Computed values

At the r2SCAN+D4 level, a two-dimensional (2D) nanosheet of ordered AlSe₀.₅S₀.₅ (R3m) (4-layer slab) shows a calculated smallest direct gap of 2.780 eV.
According to HSEsol, GaSc2N3 (P-3m1) has a calculated smallest direct gap of 3.169 eV.